Computed values

At the GGA-PBEsol level, LiAgTa2O6 in R32 (remark: doubtful: the cell and its end members may not have kept one structure) shows an energy of mixing from AgTaO3 and LiTaO3 in the R-3c structure of 17.76 meV/atom.